Computed values

At the HSE level, a (010)-oriented surface of triclinic Pd13 Si2 [P-1] (film thickness 12.0 Å) shows a calculated VBM–CBM gap of 0.00 eV.
According to r²SCAN+SOC, a (11-20)-oriented surface of rhombohedral Ba2 Cu1 Pt1 [R3m] (film thickness 6.7 Å) has a calculated VBM–CBM gap of 0.00 eV.
At the HSE level, a (110)-oriented surface of cubic Cr1 Ga2 Ir1 [Fm-3m] (film thickness 10.7 Å) shows a calculated VBM–CBM gap of 0.00 eV.
According to HSE, a (100)-oriented surface of tetragonal Au1 Co2 Zr2 [P4/mbm] (film thickness 3.4 Å) has a calculated VBM–CBM gap of 0.00 eV.
According to PBEsol+DMFT, triclinic F12 Mn1 Ta2 [P-1] has a calculated VBM–CBM gap of 4.31 eV.
According to DFT-LDA, a (110)-oriented surface of tetragonal Fe2 Nb1 V1 [P4/mmm] (film thickness 7.9 Å) (remark: doubtful) has a calculated VBM–CBM gap of 0.00 eV.
According to r²SCAN, the (010) surface of NbW3Mo2 [Imma] (9.5 Å film) has a calculated VBM–CBM gap of 0.00 eV.
According to optB86b-vdW, an isolated sheet of monoclinic Ag1 Br1 Cl1 [Cm] (2L) has a calculated VBM–CBM gap of 0.00 eV.
At the SCAN+rVV10 level, hexagonal Hg1 La1 Pd1 [P-62m] shows a calculated VBM–CBM gap of 0.00 eV.
According to HSE, tetragonal Pt1 Ti5 Zn2 [I4/mmm] has a calculated VBM–CBM gap of 0.00 eV.
According to HSE, a (001)-oriented slab of In8 Mg1 (~10 Å thick, outermost In replaced by Al) has a calculated VBM–CBM gap of 0.00 eV.
At the GGA-PBEsol level, the (010) surface of Cu2CdGeSTe3 [Cm] (4.2 Å film) shows a calculated VBM–CBM gap of 0.99 eV.
According to HSE, a (100)-oriented surface of tetragonal Ag1 In2 Sn1 Sr1 [I4mm] (film thickness 4.6 Å) has a calculated VBM–CBM gap of 0.00 eV.
According to PBEsol+DMFT, the (10-10) surface of RuAl6Si2 [P-62m] (11.7 Å film) has a calculated VBM–CBM gap of 0.00 eV.
At the HSE level, a (110)-oriented surface of tetragonal Fe1 Ta1 Ti2 [P4/mmm] (film thickness 6.3 Å) shows a calculated VBM–CBM gap of 0.00 eV.
At the PBEsol+DMFT level, a (100)-oriented surface of dittmarite-type KH₂NiPO₅ (slab thickness = 11.0 Å) shows a calculated VBM–CBM gap of 5.60 eV.